DFT results

With HSE06, we obtain for O vacancy in amorphous In–Ga–Zn–O with a cation ratio In:Ga:Zn of 1:1:4 (N = 156 atoms, sample 4) (remark: a learned potential made the glass; not checked against measurements; corrected for the glass's own relaxation) a long-range migration enthalpy E_m from the ground-state site, q = +2 of 1.46 eV.